{"formula": "the reaction CHCHCCHCCH* + O* → CHCCHCCHC* + OH* on Rh(100)", "xc": "RPBE//rev-vdW-DF2", "Ea relative to separately adsorbed reactants [eV]": 1.15}
{"formula": "CoSi2", "sg": "Fm-3m", "case": "Rh migration by the interstitial mechanism", "xc": "optB86b-vdW on r2SCAN geometries", "remark": "not checked against measurements", "migration energy for three-dimensional diffusion [eV]": 2.47, "transition-state solution energy of Rh, highest saddle, vs. elemental bulk Rh [eV]": 1.89}
{"formula": "a Si vacancy near the interface of SiO2 on Si(001) (model 3)", "case": "2.1 Å into the Si from interface 1, at a site bonded to 4 Si", "xc": "HSE06", "remark": "one site in one model; the defect moves or rebonds away from this site; its rebonding leaves an atom further out short of a bond", "total spin magnetic moment (q = +2) [μ_B]": 0.00, "d_min(Si–Si) across the vacancy, q = +2 [Å]": 2.39}
{"formula": "clean W(100) surface after uptake of 20.0 F atoms/nm²", "case": "reaction F(g) → F(surface), 0.80 nm² cell", "xc": "rev-vdW-DF2//r2SCAN+rVV10", "remark": "r2SCAN+rVV10 missed its lab check; a rebuilt layer, which a real surface needn't reach; r2SCAN+rVV10's magnetism here may be an artefact", "mean energy of reaction for building up this coverage from zero [eV]": -5.00}